compound  system  theory  remark  result
substitutional B on the Ni site 4.4 Å below the Ni-terminated δ-Ni$_2$Si(100) surface  b < a < c setting  rev-vdW-DF2  this method missed its lab check on pure metals; the clean slab may be magnetic  E$_f$(B_Ni) vs. BH$_3$(g) − 3/2 H$_2$(g) and FM solid Ni 1.54 eV
W in place of one Mo atom in the top plane of the Mo(100) surface  -  rev-vdW-DF2  this method missed its lab check on pure metals; a whole plane shifted sideways, so it may depend on the slab's size  substitutional energy of W at the Mo site (μ_W and μ_Mo from the pure solids) 0.37 eV; E$_{segr}$ from a like site at 4.6 Å depth to this site (negative if exothermic) 0.36 eV
substitutional P at the Ti site 0.6 Å below the Si/Ti-terminated C54-TiSi$_2$(131) surface  axis convention a < b < c, P relaxes away from the substitutional site  RPBE on rescaled rev-vdW-DF2 geometries  the same calculation in rev-vdW-DF2 missed its lab check on pure metals; run without spin, though it may be magnetic; metastable, as the impurity lies lower away from the site  substitution energy of P for Ti (P referenced to gas-phase PH$_3$ minus 3/2 H$_2$, Ti to solid Ti) 2.25 eV; E$_{segr}$ from a like site at 4.6 Å depth to this site (negative if exothermic) -1.48 eV
Ru(10$\bar{1}$0) slab with a single In-for-Ru substitution at 0.7 Å depth  optimized geometry has In off its nominal site  RPBE on rescaled rev-vdW-DF2 geometries  the same calculation in rev-vdW-DF2 missed its lab check on pure metals  substitution energy of In for Ru (In referenced to gas-phase InH$_3$ minus 3/2 H$_2$, Ru to solid Ru) -2.47 eV; E$_{segr}$ from a like site at 4.6 Å depth to this site (negative if exothermic) -1.91 eV
Si_Mo antisite 0.6 Å below the Si-terminated Mo$_3$Si(110) surface  -  rev-vdW-DF2  this method missed its lab check on pure metals  substitutional energy of Si at the Mo site (μ_Si and μ_Mo from the pure solids) 0.88 eV; E$_{segr}$ from a like site at 4.1 Å depth to this site (negative if exothermic) -0.17 eV
As_Si in the topmost plane of tetragonal MoSi$_2$(112) (Si termination)  -  BEEF-vdW on rescaled rev-vdW-DF2 geometries  the same calculation in rev-vdW-DF2 missed its lab check on pure metals  substitution energy of As for Si (As referenced to gas-phase AsH$_3$ minus 3/2 H$_2$, Si to solid Si) -1.27 eV; E$_{segr}$ from a like site at 4.4 Å depth to this site (negative if exothermic) -1.28 eV
Sb_Ti in γ-TiAl(110) (Al termination, site depth 1.3 Å)  orientation given in four-atom-cell notation  rev-vdW-DF2  this method missed its lab check on pure metals  substitution energy of Sb for Ti (Sb referenced to gas-phase SbH$_3$ minus 3/2 H$_2$, Ti to solid Ti) -1.49 eV; E$_{segr}$ from a like site at 4.2 Å depth to this site (negative if exothermic) -1.02 eV
Cu(110) slab with a single O-for-Cu substitution at 3.7 Å depth  optimized geometry has O off its nominal site  BEEF-vdW on rescaled rev-vdW-DF2 geometries  the same calculation in rev-vdW-DF2 missed its lab check on pure metals  formation energy of substitutional O on the Cu site relative to H$_2$O(g) − H$_2$(g) and Cu(s) 2.54 eV
Al/Ru-terminated RuAl(110) with one Ru atom in the outermost plane replaced by F  optimized geometry has F off its nominal site  rev-vdW-DF2  this method missed its lab check on pure metals  F-for-Ru substitutional energy with μ(F) = E(HF, gas) − ½E(H$_2$, gas) and μ(Ru) = E(solid Ru) per atom -0.92 eV; E$_{segr}$ from a like site at 4.2 Å depth to this site (negative if exothermic) -3.25 eV
one silver atom incorporated on the niobium sublattice of NbSi$_2$ at 4.1 Å below the silicon-terminated (10$\bar{1}$2) face  -  RPBE on rescaled rev-vdW-DF2 geometries  the same calculation in rev-vdW-DF2 missed its lab check on pure metals  substitutional energy of Ag at the Nb site (μ_Ag and μ_Nb from the pure solids) 3.56 eV
one magnesium atom incorporated on the nickel sublattice of NiSi$_2$ at 3.8 Å below the silicon-terminated (111) face  -  rev-vdW-DF2  this method missed its lab check on pure metals; metastable, as a structure with a displaced host atom lies lower  substitution energy ΔE$_{sub}$ (Mg source: solid Mg, Ni sink: bulk ferromagnetic Ni) 3.70 eV
single Al-for-Si substitution 5.1 Å under the mixed Si–Ti termination of Ti$_5$Si$_3$(0001)  -  rev-vdW-DF2  this method missed its lab check on pure metals  substitutional energy of Al at the Si site (μ_Al and μ_Si from the pure solids) 1.36 eV